Computed values

formula  case  functional  remark  equilibrium trap charge state with EF at Ev of a-InGaZnO4 [e]  stable charge state with the Fermi level at the conduction band minimum of a-InGaZnO4 [e]
an O vacancy with added 2 F near the interface of amorphous SiO2 on amorphous InGaZnO4  0.3 Å into the amorphous SiO2 from interface 1  HISS  one site in one model; shallow levels aren't counted  2  0.00